Within r²SCAN+rVV10, an unsupported 6-cation-layer HfO$_{2}$ (010) slab cleaved from the antipolar Pbca phase (orientation referred to a 10.0 Å × 5.2 Å × 5.0 Å cell, in-plane strain ε$_{xx}$ = ε$_{yy}$ = -1.5%, uncovered faces) (remark: the same calculation in HSE06 missed its lab check; the k-mesh can miss a band edge) is found to have an IE from the bulk valence band edge (two-face mean) of 8.53 eV.
an unsupported (100) nanosheet comprising 6 cationic layers of orthorhombic Pca21-ZrO$_{2}$ (P ∥ c, 1 × (O → 2 Cl) per face, 26 Å² cell) was studied in one-shot HSE06 on r²SCAN+rVV10 orbitals and geometries (remark: this method missed its lab check; the k-mesh can miss a band edge), where its IE from the bulk valence band edge (two-face mean) equals 9.28 eV.
a free-standing (001) film of 6 cation layers cut from tetragonal (P42/nmc) Hf0.5Zr0.5O2 (indexed on a 3.6 × 3.6 × 5.2 Å cell, Hf and Zr in alternate planes, bare) was studied in one-shot HSE06 on r²SCAN+rVV10 orbitals and geometries (remark: not checked against measurements; the k-mesh can miss a band edge), where its two-surface average ionization energy (IE) equals 8.39 eV, its electron affinity averaged over both surfaces equals 3.07 eV and its calculated bandgap energy (counting any surface states) equals 5.3 eV.